First-principles data

crystal & space group & functional & shear modulus μ [GPa] & E [GPa] & Poisson ratio (ν) & mass density [g/cm3] & incompressibility K [GPa] & Ranganathan–Ostoja-Starzewski anisotropy index & observed \\
\hline
La2AgGaSe5 & Cmc21 & r2SCAN+rVV10 & 27.3 & 71.3 & 0.31 & 6.34 & 59.9 & 0.37 & - \\
Sc5Pd4Ga & P4/mmm & DFT-r2SCAN & 41.5 & 111 & 0.34 & 6.63 & 113 & 0.19 & - \\
Tb$_2$RuB$_6$ & Pbam & DFT-r2SCAN & 187 & 431 & 0.15 & 8.27 & 207 & 0.07 & - \\
Ga$_2$Ir$_4$SrGe$_4$ & I$\bar{4}$2m, #121 & DFT-r2SCAN & 88.0 & 221 & 0.26 & 10.7 & 150 & 0.29 & - \\
Al$_5$Pt$_3$Y$_2$ & Cmc2$_1$, #36 & DFT-r2SCAN & 50.2 & 133 & 0.32 & 8.27 & 122 & 0.22 & - \\
Sc5SiSe4 & I4/m & DFT-r2SCAN & 51.7 & 128 & 0.24 & 4.61 & 83.3 & 0.55 & - \\
Pt$_2$Rh$_3$Ti$_4$ & C2/m, #12 & DFT-r2SCAN & 60.3 & 164 & 0.36 & 10.9 & 193 & 0.98 & - \\
Zn$_3$AgCuLa & P$\bar{6}$m2, #187 & DFT-r2SCAN & 38.1 & 99.8 & 0.31 & 7.76 & 87.7 & 0.04 & - \\
CoV$_{11}$ & Immm, #71 & DFT-r2SCAN & 46.3 & 128 & 0.39 & 6.64 & 188 & 1.3 & - \\
OsNa$_3$O$_5$ & P3$_1$21, #152 & DFT-r2SCAN & 24.3 & 62.7 & 0.29 & 4.80 & 50.2 & 0.06 & - \\
Mn$_5$Ba$_6$O$_{16}$ & Cmce, #64 & r2SCAN+U & 49.1 & 127 & 0.29 & 5.96 & 99.4 & 0.36 & - \\
Cu$_4$Ni$_2$Y & I4/mmm, #139 & DFT-r2SCAN & 50.7 & 136 & 0.34 & 8.21 & 143 & 0.89 & - \\
NbTiY$_2$Si$_2$ & P$\bar{4}$m2, #115 & DFT-r2SCAN & 56.5 & 143 & 0.26 & 5.02 & 99.3 & 0.87 & - \\
GaVIr$_2$ & P4/mmm, #123 & DFT-r2SCAN & 122 & 317 & 0.30 & 15.2 & 261 & 0.40 & - \\
Cs5GeP3 & Pnma & r2SCAN+rVV10 & 8.3 & 21.8 & 0.31 & 4.22 & 18.4 & 0.26 & - \\
Ti$_4$C$_3$O & R$\bar{3}$m, #166 & DFT-r2SCAN & 162 & 398 & 0.23 & 5.00 & 242 & 0.04 & - \\
Ru$_4$V$_3$Ge & R$\bar{3}$m, #166 & DFT-r2SCAN & 110 & 289 & 0.31 & 9.79 & 250 & 0.08 & - \\
In$_3$Cu$_8$Hf & R3m, #160 & DFT-r2SCAN & 57.6 & 151 & 0.31 & 9.84 & 132 & 0.15 & - \\
PdMn$_2$O$_6$ & P$\bar{3}$1m, #162 & r2SCAN+U+rVV10 & 49.6 & 123 & 0.23 & 5.36 & 43.1 & 12 & - \\
Ru$_2$Ag$_2$O$_7$ & C2/m, #12 & DFT-r2SCAN & 13.8 & 38.9 & 0.41 & 5.21 & 57.1 & 5.7 & - \\
CaCrO4 & Cmcm & DFT-r2SCAN & 23.2 & 59.4 & 0.28 & 2.84 & 40.4 & 1.5 & CaCrO4 (I41/amd): bulk modulus 103.7 GPa; CaCrO4 (chromatite, I41/amd): density 3.14 g/cm³ \\
HgMo6S8 & R-3 & DFT-r2SCAN & 26.6 & 70.8 & 0.33 & 6.11 & 62.4 & 4.3 & - \\
Ga$_3$PtCa$_3$Ge$_2$ & P$\bar{6}$2m, #189 & DFT-r2SCAN & 49.9 & 121 & 0.22 & 6.14 & 71.3 & 0.28 & - \\
Sn$_3$BiSe$_6$ & P2$_1$/m, #11 & r2SCAN+rVV10 & 14.4 & 37.5 & 0.30 & 6.25 & 29.3 & 2.8 & - \\